Simulation summary

RPBE//rev-vdW-DF2 run on SiH4* + Cl* → SiH3* + HCl* on Mo(321) (7.2 Cl/nm² precoverage), 1.11 nm² cell (remark: the barrier may be far too high, as the path may not begin at the reactant's lowest pose; the layer rearranges into a higher form than its reference, and a lower one may exist; the path's real top is probably higher; a lower path, on which other bonds change too, may exist; only an estimate, as no saddle converged) finished: reverse activation barrier from the separately adsorbed products = 3.20 eV
r2SCAN+rVV10//rev-vdW-DF2 run on the reaction Si2H6* → SiH3SiH2* + H* on Si-terminated tetragonal MoSi2(112) precovered with 16.9 F per nm², 1.24 nm² cell (remark: the same calculation in rev-vdW-DF2 missed its lab check on clean surfaces' barriers; the surface itself rearranges; the layer rearranges into a higher form than its reference, and a lower one may exist; the layer has a lower arrangement that the search missed; may include a further rebuilding of the surface) finished: reverse activation barrier from the separately adsorbed products = 0.75 eV